Simulation summary

Ba2CaV2Si4O14 (P1) | r2SCAN+U | n(Ba 5p) per atom summed over filled states: 5.9 | occupied Ba 5p band center relative to the valence band maximum: -12.68 eV | n(V 3d) per atom summed over filled states: 3.2 | occupied V 3d band center relative to the valence band maximum: -2.29 eV | n(Si 3p) per atom summed over filled states: 0.9 | occupied Si 3p band center relative to the valence band maximum: -6.83 eV
CsK2VSe4 (I-42m) | r2SCAN+rVV10 | main component V_zz of the EFG tensor at Se: 5.18 ×10²¹ V/m² | EFG asymmetry parameter η at the Se site: 0.90
Mg4VO5 (I4/m) | r2SCAN+U | avg. Bader charge (Mg): 1.75 e | avg. Bader charge (V): 1.45 e | avg. Bader charge (O): -1.69 e
Sc4ZrPd (P4/mmm) | DFT-r2SCAN | unscreened Drude plasma frequency ħω_p: 3.09 eV | minimum Drude plasma frequency over polarization directions: 1.61 eV | lowest plasmon energy ħω_pl: 13.50 eV | plasmonic figure of merit −ε′/ε″ at 633 nm: 0.32 | solar energy absorption of an opaque layer: 41 % | visible light transmission (VLT) through a 10 nm film: 35 %
La8Ge3Se4S (R-3m) | r2SCAN+rVV10 | E_F-referenced center of mass of the occupied Ge 4p partial DOS: -1.33 eV | n(Se 4p) per atom summed over filled states: 4.5 | E_F-referenced center of mass of the occupied Se 4p partial DOS: -3.97 eV | n(S 3p) per atom summed over filled states: 4.6 | E_F-referenced center of mass of the occupied S 3p partial DOS: -4.26 eV
Li3Tb2TmSe6 (C2/m) | r2SCAN shifted to the HSE06 gap | zero-frequency electronic refractive index: 2.47 | electronic part of the relative permittivity (ε_el): 6.09 | optical constant n at 589 nm: 2.64 | long-wavelength birefringence: 0.110 | optical birefringence at 589 nm: 0.151 | direct optical absorption onset E_onset at 1 μm⁻¹: 3.51 eV
SrRhCd2 (Cmcm) | DFT-r2SCAN | avg. Bader charge (Sr): 1.34 e | avg. Bader charge (Rh): -1.01 e | avg. Bader charge (Cd): -0.16 e
NaTeF5 (sodium pentafluorotellurate(IV)) (Pnma) | r2SCAN shifted to the HSE06 gap | direct optical absorption onset E_onset at 1 μm⁻¹: 7.12 eV | calculated onset energy in excess of the band gap E_g: 0.21 eV | direct optical absorption onset E_onset at 10 μm⁻¹: 7.20 eV | absorption coefficient at 589 nm from direct transitions: 0.00 per μm | limiting efficiency of a 0.5-micrometre-thick solar cell based on the direct absorption spectrum: 0.0 %
Cs2CaMgAs2 (Ibam) | r2SCAN + SOC | energy separation of the spin-split valence bands: 0.00 meV | spin-splitting coefficient α_VB: 0.00 eV Å | spin splitting of the conduction band: 0.00 meV | k-linear conduction-band spin-splitting coefficient: 0.00 eV Å
Ca2ScHfSb4 (P2/m) | r2SCAN+rVV10 | single-crystal elastic constant C44: 44.9 GPa | single-crystal elastic constant C55: 44.2 GPa | single-crystal elastic constant C66: 30.7 GPa | single-crystal elastic constant C15: -20.7 GPa | single-crystal elastic constant C25: 20.8 GPa | single-crystal elastic constant C35: -0.3 GPa
InGa7Sb8 (F-43m) | r2SCAN+rVV10 | bulk modulus K: 54 GPa
ScGa5 (Cmmm) | DFT-r2SCAN | mean atoms-in-molecules (AIM) basin volume for Sc: 11.5 Å3 | mean atoms-in-molecules (AIM) basin volume for Ga: 18.5 Å3